Simulation summary

[r2SCAN+rVV10] Tl2ScNpSe4 (P2/m): energy separation to the next valence band of the same spin = 0.08 eV